formula & system & method & remark & quadrupole coupling C_Q of ¹⁷O [MHz] \\
\hline
a-InGaZnO₄ (cooling rate 3 K/ps) & O atom (bonded to 2 In, 1 Ga and 1 Zn at 2.02 to 2.20 Å), pristine, quenched model 3 & r²SCAN with semicore states & such values missed their lab check; a learned potential made the glass & 3.11 \\